Calculated properties

DFT (PBEsol) run on HfNb2Si2C5 (P3m1, no. 156) finished: formation energy = 0.0 eV per atom
DFT-LDA run on Bi2O2Se (I4/mmm, no. 139), (100) plane strained biaxially by +3%, remaining dimensions unchanged finished: energy relative to the unstrained cell = 19.09 meV/atom, mean in-plane stress, positive in tension = 5.192 GPa
PET-OMAD-S (machine-learned potential) run on Ge3P4 (P-43m, no. 215) finished: formation energy = 0.0 eV per atom
DFT (r2SCAN) run on Cu2CdSnS2Se2 (Fmm2, no. 42), with the lattice vectors of Cu2CdGeS2Se2 finished: mean distance to the nearest neighbour = 2.335 Å, mean distance from the Sn site to its 4 nearest neighbours = 2.468 Å
TM run on La6Sn3O2 (I4/mmm, no. 139) finished: volume = 29 Å³ per atom
r2SCAN+rVV10 run on 3R-MoSSe (R3m, no. 160) finished: calculated smallest direct gap = 1.684 eV
SevenNet-0 (machine-learned potential) run on Ti2Mn3Fe (R-3m, no. 166) finished: formation energy = -0.3 eV per atom
MS1 run on ZrTiPt (P4/nmm, no. 129) finished: density of states within about 0.2 eV of the Fermi level = 0.583 states/eV per atom
PET-MAD-S 1.6+D3(BJ) (machine-learned potential) run on NbS2H (R3m, no. 160) finished: formation energy = -1.0 eV per atom
DFT (r2SCAN) run on Hf4In (Immm) finished: lattice constant a = 3.287 Å, lattice constant b = 4.306 Å, lattice constant c = 15.67 Å, density = 12.41 g/cm³, mean distance to the nearest neighbour = 3.071 Å, mean distance from Hf to its 12 nearest neighbours = 3.154 Å
optPBE-vdW run on ZnCdAl2As2O2 (P21, no. 4) finished: hole mass (harmonic mean over directions) = 0.616 m_e, energy of mixing from ZnAlAsO and CdAlAsO in the Pca21 structure = -2.197 meV/atom
DFT (r2SCAN) run on ZnAgCu (I4mm) finished: volume = 14 Å³ per atom